Simulation summary

| Compound | Space group | System | Theory | Remark | Result |
|---|---|---|---|---|---|
| Ge4 Sn1 | C2/m, No. 12 | neutral germanium vacancy defect (site 3 of 4), Sn-rich limit, 30-atom supercell | r²SCAN+rVV10 | - | ΔEf 2.32 eV |
| Cu1 Fe2 Pd6 | Fmmm, No. 69 | - | PBEsol | without LO-TO splitting | ω_max(Γ) 246 cm-1 |
| purple plague (AuAl2) | - | aluminum-site sodium, 1 of 32 replaced | r²SCAN | doubtful | DOS within ~0.4 eV of EF 0.332 states/eV per atom |
| Ba1 Bi1 F1 S2 | P4/nmm, No. 129 | - | LDA | doubtful: it includes the strain energy of another functional's geometry | E_form -1.90 eV/atom |
| LaZnSi | I41md | (110) surface, 7.5 Å film | optB86b-vdW | - | DOS within ~0.2 eV of EF 0.641 states/eV per atom |
| La2YSb2 | P4/mbm | Ga substituting for Sb, 1 in 16 | r²SCAN | - | energy of substitution 1.36 eV |
| TiSi2C3 | Cm | Ga substituting for Si (site 1 of 4), 1 in 16 | r²SCAN | - | a-axis lattice constant 16.67 Å; lattice parameter b 3.185 Å; lattice constant c 5.102 Å; mean dopant–neighbour distance over the 4 closest atoms 2.046 Å; change in average atomic volume 0.725 % |
| Au4 In1 Si3 Sr2 | P-4m2, No. 115 | - | r²SCAN | - | DOS within ~0.4 eV of EF 0.367 states/eV per atom |
| As3 Ge1 Ir4 La2 | P-4m2, No. 115 | germanium-site tin, 1 of 4 replaced | optB88-vdW | - | DOS within ~0.4 eV of EF 0.576 states/eV per atom |
| Gd3InO6 | Cmc21 | Sn substituting for In, 1 in 4 | PBEsol | - | energy of substitution 0.74 eV |
| Ba1 Sb2 Zn2(11-20) surface | P-3m1, No. 164 | 9.1 Å thick film | r²SCAN+SOC | - | E_surf 0.41 J m-2 |
| Ag1 Pt7 | Fm-3m, No. 225 | neutral platinum vacancy defect (next to 12 Pt), Ag-rich limit, 32-atom supercell | rev-vdW-DF2 | doubtful: it includes the strain energy of another functional's geometry | ΔEf 1.71 eV |
| Pd3 Ta1(001) surface | P2_1/m, No. 11 | 9.0 Å thick film | LDA | doubtful: it includes the strain energy of another functional's geometry | E_surf 2.39 J m-2 |
| F6 Os1 Rb2 | P-3m1, No. 164 | - | r²SCAN | - | a-axis lattice constant 5.969 Å; lattice constant c 4.757 Å |
| B16 Ca1 Mg3 | Pm, No. 6 | - | PBEsol | doubtful: the gap is so narrow that the bands may be inverted | conduction-band effective mass 0.57 m_0 |
| Fe1 O1 Pd1 Te1(101) surface | P4/nmm, No. 129 | 3.5 Å thick film | PBEsol | doubtful: the cells may differ in a second way, such as a distortion that only some of them made, so their differences needn't come from the stated change | mean nearest-neighbor separation 2.201 Å |
| Bi5 La3 Mg1 | P6_3/mcm, No. 193 | bismuth-site cadmium (8-fold site), 1 of 20 replaced | LDA | - | DOS within ~0.4 eV of EF 0.543 states/eV per atom |
| akimotoite (MgSiO3) | R-3, No. 148 | oxygen-site bromine, 16.7% Br-doped | LDA | - | calculated HOMO-LUMO gap 0.000 eV |
| TaNbGe | Pnma | (001) surface, 4.2 Å film | rev-vdW-DF2 | - | work function Φ 4.55 eV |
| trirutile-type MgBi2O6 | - | magnesium-site gold, 1 of 4 replaced | rVV10 | doubtful | net spin magnetic moment per cell 0.926 μB |
| Al2 As1 Ga2 N3 | Cm, No. 8 | neutral gallium vacancy defect (site 4 of 4), 32-atom supercell, referenced to the pure elements | SevenNet-0 (machine-learned potential) | - | ΔEf -0.94 eV |
| Al1 C1 La1 Y2 | P4/mmm, No. 123 | neutral antisite aluminum on the lanthanum sublattice, 40-atom host supercell | r²SCAN | - | DOS within ~0.4 eV of EF 0.447 states/eV per atom |
| Sn1 Ti5 | - | film, in (100) orientation,, approximately 8 Å thick | HISS | - | calculated band gap Eg 0.00 eV |
| Gd1 Mn2 Si2(100) surface | I4/mmm, No. 139 | 3.9 Å thick film | r²SCAN | - | calculated band gap Eg 0.00 eV |